Calculated properties

1. Al(N(CH3)2)2(C5H5) adsorbed on the mixed Al–Ru termination of RuAl(110): detailed balance with unit sticking on RPBE//rev-vdW-DF2 (remark: the same calculation in rev-vdW-DF2 missed its lab check on binding energies; an adsorbate's ring lies on the surface, and has nearly left its metal) log10 of the rate constant for desorption in s⁻¹ at 200 °C 7.4, log10 of the rate constant for desorption in s⁻¹ at 300 °C 10.1, log10 of the rate constant for desorption in s⁻¹ at 400 °C 11.8
2. Al(C2H5)2F/NiAl(100) (Al-terminated): detailed balance with unit sticking on RPBE//rev-vdW-DF2 (remark: the same calculation in rev-vdW-DF2 missed its lab check on binding energies; some starts fell apart, so it may be short-lived) log10 of the rate constant for desorption in s⁻¹ at 200 °C 7.6, log10 of the rate constant for desorption in s⁻¹ at 300 °C 9.4, log10 of the rate constant for desorption in s⁻¹ at 400 °C 10.7
3. N2 adsorbed on Si/Ti-terminated Ti5Si3(0001): detailed balance with unit sticking on optB88-vdW//rev-vdW-DF2 (remark: the same calculation in rev-vdW-DF2 missed its lab check on binding energies; the program warned about an electronic state) log10 of the rate constant for desorption in s⁻¹ at 200 °C -8.4, log10 of the rate constant for desorption in s⁻¹ at 300 °C -4.1, log10 of the rate constant for desorption in s⁻¹ at 400 °C -1.0
4. Rh(CH2CHCH2)3* on Rh(111): detailed balance with unit sticking on rev-vdW-DF2 (remark: this method missed its lab check on binding energies) log10 of the rate constant for desorption in s⁻¹ at 200 °C -2.4, log10 of the rate constant for desorption in s⁻¹ at 300 °C 1.1, log10 of the rate constant for desorption in s⁻¹ at 400 °C 3.5
5. CH3 on the θ-CuAl2(101) surface terminated by Al and Cu: detailed balance with unit sticking on optB88-vdW//rev-vdW-DF2 (remark: the same calculation in rev-vdW-DF2 missed its lab check on binding energies) log10 of the rate constant for desorption in s⁻¹ at 200 °C -6.4, log10 of the rate constant for desorption in s⁻¹ at 300 °C -2.6, log10 of the rate constant for desorption in s⁻¹ at 400 °C 0.0
6. cyclo[CH2CH2CH2CH2CH2CH2] on the Si/Ti-terminated C54 TiSi2(131) surface (a < b < c setting): detailed balance with unit sticking on optB88-vdW//rev-vdW-DF2 (remark: the same calculation in rev-vdW-DF2 missed its lab check on binding energies) log10 of the rate constant for desorption in s⁻¹ at 200 °C 6.9, log10 of the rate constant for desorption in s⁻¹ at 300 °C 8.4, log10 of the rate constant for desorption in s⁻¹ at 400 °C 9.4
7. CH3C(CH2)NH2 adsorbed on Co/Si-terminated CoSi2(110): detailed balance with unit sticking on optB88-vdW//rev-vdW-DF2 (remark: the same calculation in rev-vdW-DF2 missed its lab check on binding energies) log10 of the rate constant for desorption in s⁻¹ at 200 °C 1.1, log10 of the rate constant for desorption in s⁻¹ at 300 °C 4.2, log10 of the rate constant for desorption in s⁻¹ at 400 °C 6.3
8. SiH3Cl/ScSi(010) (Sc/Si-terminated, axis convention c < a < b): detailed balance with unit sticking on optB88-vdW//rev-vdW-DF2 (remark: the same calculation in rev-vdW-DF2 missed its lab check on binding energies; some starts fell apart, so it may be short-lived) log10 of the rate constant for desorption in s⁻¹ at 200 °C 3.2, log10 of the rate constant for desorption in s⁻¹ at 300 °C 5.5, log10 of the rate constant for desorption in s⁻¹ at 400 °C 7.0
9. atomic fluorine adsorbed on Al-terminated Ni2Al3(10-11): detailed balance with unit sticking on rev-vdW-DF2 (remark: this method missed its lab check on binding energies) log10 of the rate constant for desorption in s⁻¹ at 200 °C -48.7, log10 of the rate constant for desorption in s⁻¹ at 300 °C -37.7, log10 of the rate constant for desorption in s⁻¹ at 400 °C -29.9
10. HfF4 adsorbed on Hf/N-terminated HfN(100): detailed balance with unit sticking on r2SCAN+rVV10//rev-vdW-DF2 (remark: the same calculation in rev-vdW-DF2 missed its lab check on binding energies) log10 of the rate constant for desorption in s⁻¹ at 200 °C -24.5, log10 of the rate constant for desorption in s⁻¹ at 300 °C -17.3, log10 of the rate constant for desorption in s⁻¹ at 400 °C -12.2
11. PtF3* on Pt(111): detailed balance with unit sticking on optB88-vdW//rev-vdW-DF2 (remark: the same calculation in rev-vdW-DF2 missed its lab check on binding energies) log10 of the rate constant for desorption in s⁻¹ at 200 °C -18.3, log10 of the rate constant for desorption in s⁻¹ at 300 °C -12.0, log10 of the rate constant for desorption in s⁻¹ at 400 °C -7.6
12. MoH2Cp2 adsorbed on Mo(110): detailed balance with unit sticking on rev-vdW-DF2 (remark: this method missed its lab check on binding energies; an adsorbate's ring lies on the surface, and has nearly left its metal; some starts fell apart, so it may be short-lived) log10 of the rate constant for desorption in s⁻¹ at 200 °C -32.6, log10 of the rate constant for desorption in s⁻¹ at 300 °C -23.8, log10 of the rate constant for desorption in s⁻¹ at 400 °C -17.7